Simulation summary

| Formula | Space group | System | Functional | Remark | on-site magnetic moment of Pd in the +2 charge state, integrated over the PAW sphere [Bohr magnetons] | on-site magnetic moment of Pd in the +1 charge state, integrated over the PAW sphere [Bohr magnetons] | on-site magnetic moment of Pd in the 0 charge state, integrated over the PAW sphere [Bohr magnetons] | on-site magnetic moment of Pd in the -1 charge state, integrated over the PAW sphere [Bohr magnetons] | on-site magnetic moment of Pd in the -2 charge state, integrated over the PAW sphere [Bohr magnetons] |
|---|---|---|---|---|---|---|---|---|---|
| ordered Ga0.125Al0.875N | Cm, No. 8 | palladium dopant on an aluminum site, an ordered alloy, on the 2a site with 4 N neighbours at a mean 1.90 Å | r2SCAN meta-GGA | the spin is unsure | 0.40 | 0.81 | 1.34 | 1.06 | 0.60 |
| ordered In0.125Al0.875N | Cm, No. 8 | palladium dopant on an aluminum site, an ordered alloy, on the 2a site with 4 N neighbours at a mean 1.91 Å | r2SCAN meta-GGA | the spin is unsure | 0.40 | 0.82 | 1.32 | 1.04 | 0.62 |